Within r2SCAN, ZrCoPt2 [P4/mmm] is found to have a cell length a of 3.921 Å and a c of 3.973 Å.

the Li2CaI4 (110) surface [C2/m] (17.3 Å film) was studied in SevenNet-0 (machine-learned potential), where its surface energy equals 0.14 J/m^2.

The (10-10) surface of Sc4PtNi2Au [R-3m] (3.9 Å film) was studied in r2SCAN, where its E_vac − EF equals 3.12 eV.

Within PET-OMAD-S (machine-learned potential), SrZn2Al5 [Immm] is found to have a volume of 18.9 Å^3/atom.

Within LDA, a two-dimensional (2D) nanosheet of Hf2ZrTiTe8 is found to have an electronic DOS in a window of about ±0.4 eV centered on the Fermi energy of 0.384 states/eV per atom.

Within r²SCAN+SOC, Mg2Sc2Ir4B [I4/mmm] (remark: doubtful: it includes the strain energy of another functional's geometry) is found to have a heat of formation of -0.73 eV per atom.

Substitutional mercury on the aluminum site (HgAl) in L21 TaCo2Al (1 in 8) was studied in HSE03, where its electronic DOS in a window of about ±0.4 eV centered on the Fermi energy equals 0.306 states/eV per atom, its spin polarization near EF equals 16.10 %, its total spin moment per cell equals 15.51 μB and its maximum site-projected spin moment equals 1.338 μB.

Within HSE06, In substituting for Si (site 2 of 5) in SnSi5 [Cmc21] (1 in 30) is found to have a substitution energy of 0.96 eV.

the Mn2VS4 (001) surface [C2/m] (5.2 Å film) was studied in PBEsol, where its surface energy equals 1.15 J/m^2.

the Ca2LaSbO6 (001) surface [P21/c] (4.1 Å film) was studied in HISS+SOC, where its ionization potential equals 5.17 eV.

NbNi17 [C2/m] (middle pair) was studied in r2SCAN (remark: doubtful: it includes the strain energy of another functional's geometry), where its pair interaction energy E_int (negative values indicate attraction) equals -0.387 eV.

Within HSE06, the (10-10) surface of WCo [P63/mmc] (8.3 Å film) is found to have an electronic DOS in a window of about ±0.2 eV centered on the Fermi energy of 0.465 states/eV per atom.

Within PET-OMAD-S (machine-learned potential), Zr2Ru3PdSi3 [Amm2] is found to have a heat of formation of -0.82 eV per atom.

the ordered Ta3W0.5Mo0.5 (100) surface [I4/mmm] (11.4 Å film) was studied in EAM (force field), where its surface energy equals 2.05 J/m^2.

Within LDA, the MgBi2O4 (010) surface [C2/m] (8.4 Å film) is found to have a conduction band minimum below the vacuum level of 3.43 eV.

Within PBEsol, a neutral titanium vacancy (VTi) in TiMo7 [P4/mmm] (32-atom cell) is found to have an electronic DOS in a window of about ±0.4 eV centered on the Fermi energy of 0.677 states/eV per atom.